Pd3AuSb6Te2 in R-3 by r²SCAN -> magnitude of the Sb quadrupole coupling constant 79.2 MHz, maximum antimony nuclear quadrupole resonance (NQR) frequency 21.1 MHz, electric field gradient V_zz at Te 13.0 ×10²¹ V/m², η of the EFG at Te 0.00